First-principles data

uncovered (111) face of rhodium, surface Rh atom (bonded to 9 Rh, and to C of the adsorbate; 0.1 Å above the adsorbate-free surface's top heavy atom) beside intact adsorbed acetone, adsorbate coverage of 1.01 per nm²
functional: PBEsol ΔSCF on r2SCAN+rVV10 geometries
Rh 3d5/2 binding energy (referenced to the Fermi level, calibrated to one measured line): 306.94 eV
Rh 3d5/2 binding energy shift relative to the substrate peak: -0.28 eV